transition-state theory on r2SCAN+rVV10 gives Hf(NO3)4 adsorbed on a full inhibitor layer of aniline (bound by aniline + OH* → C6H6N* + H2O; 4.2 per nm²) on amorphous HfO2 with 6.7 OH/nm² (in-plane cell area 1.19 nm², pressure of the gas 10 Pa) (remark: not checked against measurements; one patch of a glass that a learned potential made; with estimated vibrations) a base-10 logarithm of the equilibrium fractional coverage of the intact adsorbate at 250 °C, without reactions of -9.8.
transition-state theory on optB88-vdW//r2SCAN+rVV10 gives Mo(CO)6 adsorbed on a full inhibitor layer of N,N-dimethylaniline (bound by PhNMe2 → C8H10N* + ½ H2; 2.0 per nm²) on Mo(110) (clean surface) (in-plane cell area 1.54 nm², pressure of the gas 10 Pa) (remark: not checked against measurements; with estimated vibrations) a base-10 logarithm of the equilibrium fractional coverage of the intact adsorbate at 250 °C, without reactions of -6.5.